{"formula": "P in place of one Ti atom 2.2 Å below the Ti(0001) surface", "xc": "rev-vdW-DF2", "remark": "magnetic, but relaxed without spin; run without spin, though it may be magnetic", "h_P above the clean-surface top atomic plane [Å]": -2.32, "P off-centering distance [Å]": 0.33, "distance between P and the closest Ti atom [Å]": 2.49, "Bader charge on P [e]": -1.84, "maximum host-atom displacement Δr_max [Å]": 0.61}
{"formula": "rutile modification of TiO2", "case": "(100) film at +0.5% biaxial strain, space group C2, the ideal rutile cell's axes", "xc": "DFT (PBEsol)", "remark": "not checked against measurements; its symmetry isn't settled; undoped rutile TiO2 comes out much too soft", "mean polar displacement Δ_Ti along a [Å]": 0.000, "average polar shift of Ti in the b direction [Å]": 0.000, "c component of the average Ti polar displacement [Å]": 0.001, "ionic polarization P_ion (nominal charges) [μC/cm2]": 0.2}
{"formula": "reaction cyclo[C(CH2CH3)CH2CHCHCHCH]* → PhEt* + H* on Mo(111)", "case": "PhEt: ethylbenzene", "xc": "optB88-vdW//rev-vdW-DF2", "remark": "the same calculation in rev-vdW-DF2 missed its lab check", "E_a from the adsorbed reactant [eV]": 0.39}
{"formula": "Ga-doped polar orthorhombic Hf0.5Zr0.5O2 (Pca2₁) with Ga on 12.5% of cation sites and charge-compensating vacancies on 3.12% of O sites", "case": "(111) film, 0% biaxial strain, one Hf14Zr14Ga4O62 SQS", "xc": "r2SCAN+rVV10", "effective coordination number of oxygen": 3.2, "mean bond length of oxygen atoms [Å]": 2.102}
{"formula": "c-Si", "case": "zirconium interstitial, charge 0, spin 1, about C3v symmetry, nucleus: Zr with 10 Si at 2.48 to 2.83 Å, part of the defect and with the most spin", "xc": "r2SCAN on HSE06 geometries", "remark": "hardly checked against measurements for such a metal; the ground state is unsure; not fully relaxed; the orbital term is left out, and may be large; the isotropic part lacks core polarization; in a test radical the isotropic part was over 25% off the all-electron value", "axial hyperfine parameter b of ⁹¹Zr (defined by A∥ = a + 2b) [MHz]": 2.24}
{"formula": "α-cristobalite SiO2(101) with OSiMe3 and OH coverages of 2.4 and 2.4 nm⁻²", "case": "O atom (in C2H4O; bonded to C, and to Si of the surface; accepting an H bond from O) of reacted MeCHO (turned into C3H7O (with CH3 from the slab, on Si)), θ = 0.61 nm⁻²", "xc": "r2SCAN ΔSCF on r2SCAN+rVV10 geometries", "remark": "its lab check passed, but had no case like this; one of several forms of this termination; other products may be lower", "O 1s XPS peak position on a binding-energy scale zeroed at the adsorbate-free surface's vacuum level and calibrated with one measured line [eV]": 536.95, "XPS chemical shift of O 1s from the substrate component [eV]": -0.32, "initial-state O 1s chemical shift referenced to the substrate signal [eV]": -0.08, "final-state contribution to the O 1s core-level shift relative to the substrate peak [eV]": -0.24}
{"formula": "pair of neutral Rb and Rh atoms in vacuum", "case": "lowest-energy electronic solution found, vs. two non-interacting atoms", "xc": "scalar-relativistic CCSD(T)", "remark": "not checked against measurements; less sure, as one determinant describes the pair poorly", "potential energy of interaction with the atoms 2.2 Å apart [eV]": -0.344}
{"formula": "gaseous Si2H5", "case": "name: disilanyl radical", "xc": "CCSD(T)//ωB97X-D3(BJ)", "adiabatic ionisation energy [eV]": 7.63}
{"formula": "amorphous InGaZnO4 (a-InGaZnO4)", "case": "Zn atom (neighbours O at 1.93, 1.99 and 2.09 Å; H at 1.68 Å; nearest metal Ga at 3.09 Å; 1.68 Å from the defect) at interstitial H (charge -1; as H on metal; nearest metals Zn at 1.7 Å, Ga at 1.7 Å, Zn at 2.7 Å, Ga at 3.2 Å and Ga at 3.2 Å)", "xc": "HSE06 on r2SCAN geometries", "remark": "such values missed their lab check; a learned potential made the glass; usually not the lowest form at this charge; the sign means little, as η is near 1", "nuclear quadrupole coupling constant C_Q of ⁶⁷Zn [MHz]": -16.1, "η_Q": 0.93}
{"formula": "bixbyite In2O3", "case": "cobalt replacing indium, charge 0, spin 2, on the In site with 6 O at a mean 2.18 Å, about S6 symmetry, nucleus: In with 6 O at 2.13 to 2.24 Å, 3.81 Å from the atom with the most spin, mean of 6 alike", "xc": "DD-PBE0 on HSE06 geometries", "remark": "the isotropic part lacks core polarization", "Fermi contact hyperfine parameter a of ¹¹⁵In [MHz]": -1.61, "¹¹⁵In dipolar hyperfine coupling T (A∥ = A_iso + 2T) [MHz]": 0.69}
{"formula": "Ti(HF)(NH)F* → Ti(NH)F* + HF* on N/Ti-terminated TiN(100)", "xc": "optB88-vdW//rev-vdW-DF2", "remark": "the same calculation in rev-vdW-DF2 missed its lab check; freeing the products takes more than this barrier; a reactant or product has no intact minimum", "E_a from the adsorbed reactant [eV]": 0.19}
{"formula": "tetragonal (P42/nmc) ZrO2 with La on 3.12% of the cation sites and Cl on 1.56% of the anion sites", "case": "stress-free, one quasi-random Zr31LaO63Cl cell", "xc": "DFT (PBEsol)", "remark": "not checked against measurements; the tetragonal cell is distorted, and is tetragonal only on average", "average ion-clamped dielectric constant ε_∞": 5.51}
{"formula": "gaseous methanesulfonic acid (MeSO3H)", "case": "S atom (bonded to 3 O and C), isolated molecule", "xc": "PBEsol ΔSCF on r2SCAN+rVV10 geometries", "S 2p3/2 binding energy (referenced to the vacuum level, calibrated to one measured line) [eV]": 174.55, "ΔE_B(S 2p3/2) relative to S bound to 2 H in H2S(g) [eV]": 4.35}
{"formula": "clean monoclinic HfO2(-111) substrate after AsH3 adsorption", "case": "adsorbed without dissociation, 0.76/nm²", "xc": "ωB97M-V//r2SCAN+rVV10", "remark": "not checked against measurements", "adsorption energy, defined as E(adsorbate/surface) − E(surface) − E(free adsorbate) [eV]": -0.67}
{"formula": "Ru(EtCp)2 adsorbed on bare InP(110)", "case": "adsorbed without dissociation, 0.68/nm²", "xc": "r2SCAN+rVV10", "remark": "this method missed its lab check", "adsorption energy, defined as E(adsorbate/surface) − E(surface) − E(free adsorbate) [eV]": -1.02}
{"formula": "Al/Co-terminated CoAl(110) with adsorbed HCN", "xc": "rev-vdW-DF2", "remark": "this method missed its lab check", "energy of adsorption (negative = exothermic) [eV]": -2.29, "ΔE_f (vs. CH4(g), NH3(g), H2(g)) [eV]": 0.92}
{"formula": "S transport along the Σ11 (113)/[1-10] symmetric tilt grain boundary in face-centred cubic Cu", "xc": "r2SCAN meta-GGA", "remark": "this method missed its lab check", "energy penalty for substitutional occupancy by S relative to its most stable state there [eV]": 0.00, "energy of the S_Cu–V_Cu pair relative to the most stable S state there [eV]": 0.47, "relative stability of the S interstitial/interstitialcy (energy above the lowest-energy S state there) [eV]": 0.59}
{"formula": "single copper adatom at a close-packed step of Rh(100)", "xc": "transition-state theory on PBEsol", "remark": "the same calculation in r2SCAN+rVV10 missed its lab check on barriers; the prefactor is assumed, and may be tenfold off", "frequency per pathway of exchange descent at the step edge at 25 °C [s⁻¹]": 9e-13, "frequency per pathway of exchange descent at the step edge at 100 °C [s⁻¹]": 7.9e-08, "frequency per pathway of exchange descent at the step edge at 250 °C [s⁻¹]": 0.034, "frequency per pathway of exchange descent at the step edge at 400 °C [s⁻¹]": 46}
{"formula": "otherwise adsorbate-free β2(2×4) GaAs(001)", "case": "reaction AsH2* → AsH* + H* (decomposition of an adsorbed fragment; the group's H moves to a surface As atom that is three or more bonds from its site, and its As atom bonds to a surface Ga atom that is two bonds from its site) at a threefold atom at the trench's edge and the dimer atom that it bears (Ga-AsH2 and As-H), A = 2.55 nm² per surface cell", "xc": "r2SCAN+rVV10", "bond distance of the new H-As bond in the product state [Å]": 1.51, "bond distance of the new As-Ga bond in the product state [Å]": 2.56}
{"formula": "gaseous RuBr4⁻", "case": "quartet, anion of: ruthenium tetrabromide", "xc": "ωB97X-D3(BJ)", "remark": "a ground state's spin is unsure", "ruthenium–bromine distance (centre to ligand) [Å]": 2.417, "smallest ∠(Br–Ru–Br) [degrees]": 92, "widest angle at ruthenium between two Ru–Br bonds [degrees]": 161}
{"formula": "aqueous equilibrium [SnF3]⁻ + F⁻ ⇌ [SnF4]²⁻", "xc": "ωB97M-V/C-PCM//B3LYP-D4 with no outer waters", "remark": "the same calculation in ωB97M-V/SMD missed its lab check", "log K for binding at 25 °C": 1.5}
{"formula": "breakdown of CH2CO already adsorbed on iridium (211) into CH2* and CO*", "xc": "r2SCAN+rVV10//rev-vdW-DF2", "remark": "the same calculation in rev-vdW-DF2 missed its lab check; the saddle is mainly another motion than the bond's breaking", "E_a from the adsorbed reactant [eV]": 0.00, "E_TS − E(gas-phase reactant) [eV]": -2.45}
{"formula": "substrate-free ZrO2 film 3 cation layers thick, cut parallel to the (100) plane of the tetragonal P42/nmc crystal", "case": "indices defined for lattice constants 3.6, 3.6, 5.2 Å, nothing adsorbed", "xc": "r2SCAN+rVV10", "remark": "not checked against measurements; the film left that phase as it relaxed, and what it became depends on the search; the k-mesh can miss a band edge", "ionization energy of the surface with the higher vacuum level [eV]": 7.63, "IE (lower-E_vac face) [eV]": 7.54, "depth of the conduction band minimum below the higher of the two surface vacuum levels [eV]": 3.24, "electron affinity E_ea of the termination with the lower vacuum energy [eV]": 3.15, "calculated energy band gap (counting any surface states) [eV]": 4.39}
{"formula": "CHF3(ads) on a-Al2O3, OH site density 7.2 /nm²", "case": "adsorbed without dissociation, 0.90/nm²", "xc": "ωB97M-V//r2SCAN+rVV10", "remark": "not checked against measurements; one small patch, and a learned potential made the glass; the surface is metastable, as it has a lower form", "adsorption energy, defined as E(adsorbate/surface) − E(surface) − E(free adsorbate) [eV]": -0.51}
{"formula": "AlN", "sg": "P6_3mc", "case": "ordered Si-for-N substitution (1 per 8 N sites), wurtzite, charge-neutral Al8N7Si supercell, space group P3m1, (10-10)[-12-10] shear, other stress components relaxed", "xc": "r2SCAN meta-GGA", "elastic strain energy per atom at a shear strain of 1.4% [meV/atom]": 0.2, "elastic strain energy per atom at a shear strain of 3.5% [meV/atom]": 1.5, "elastic strain energy per atom at a shear strain of 7% [meV/atom]": 7.6, "elastic strain energy per atom at a shear strain of 10.5% [meV/atom]": 19.6, "elastic strain energy per atom at a shear strain of 14% [meV/atom]": 38.3, "elastic strain energy per atom at a shear strain of 17.5% [meV/atom]": 62.9}
{"formula": "gas-phase dissociative electron attachment e⁻ + CoMe(CO)4 → Co(CO)4⁻ + CH3", "xc": "B2GP-PLYP-D3(BJ)//ωB97X-D3(BJ)", "remark": "not checked against measurements; the double hybrid and the other functionals disagree", "thermochemical threshold E_th(0 K) [eV]": -3.43}
{"formula": "reaction SiCl4* → SiCl3* + Cl* on Si-terminated PtSi(011) (axes b < a < c) precovered with 15.8 Si per nm²", "case": "in-plane cell area 1.58 nm²", "xc": "RPBE//rev-vdW-DF2", "remark": "the search may have missed a lower arrangement of the layer; the reactant is unbound in this method, so this means little", "E_a from the adsorbed reactant [eV]": 0.94}
{"formula": "orthorhombic La5Ni2Al3", "sg": "Cmcm", "case": "relaxed using the r2SCAN functional, b the shortest axis and a the longest", "xc": "r2SCAN + SOC", "ρ₀λ product along a (constant mean free path approximation) [×10⁻¹⁶ Ω m²]": 29.7, "ρ₀λ product along b (constant mean free path approximation) [×10⁻¹⁶ Ω m²]": 36.0, "product of bulk resistivity and electron mean free path for current along c, with constant mean free path [×10⁻¹⁶ Ω m²]": 24.6, "product of bulk resistivity and electron mean free path ρ_0λ (constant λ, conductivity averaged over directions) [×10⁻¹⁶ Ω m²]": 29.4}
{"formula": "Si30C10O55H30 supercell representing OSG (SiCOH) with 1 terminal methyl per 3 Si", "case": "reaction Si-CH3 + HF → Si-F + CH4 of one molecule with one Si-CH3 bond, lowest among the bonds of this kind examined", "xc": "PBE0-D3(BJ) on r2SCAN+rVV10 geometries", "remark": "barely checked against measurements; the glass is a bond-switching model; probably about 0.2 eV too low, to judge by coupled cluster on molecules", "TS energy (relative to the isolated molecule and bare glass) [eV]": 1.38}
{"formula": "product complex of the gas-phase protolysis RuCp2 + HI → RuCpI + CpH", "case": "multiplicity: singlet", "xc": "ωB97X-D3(BJ)", "separation of the hydrogen and carbon atoms between which the reaction forms a bond [Å]": 1.09, "MBO(H–C) for the bond formed during the reaction": 0.95}
{"formula": "F2 on hydroxylated rutile SnO2 (110) with 4.7 on-top OH and 4.7 bridging OH groups per nm²", "case": "adsorbed without dissociation, 0.78/nm²", "xc": "r2SCAN+rVV10", "remark": "at best metastable, as a reacted form is lower in r2SCAN+rVV10", "surface distortion energy [eV]": 0.06, "adsorbate contribution to the deformation energy [eV]": 0.15, "interaction energy between the deformed adsorbate and the deformed surface [eV]": -0.52, "nonlocal dispersion contribution to the adsorption energy [eV]": -0.10, "change in zero-point energy upon adsorption [eV]": 0.02, "highest-frequency harmonic mode of the adsorbate [cm^-1]": 671}
{"formula": "single antimony atom on free-standing graphene with a V2(555-777) defect", "xc": "HSE06+rVV10 on r2SCAN+rVV10 geometries", "remark": "not checked against measurements; assumes that the spin changes freely", "activation energy for penetration of the sheet from the site where it lands [eV]": 6.03}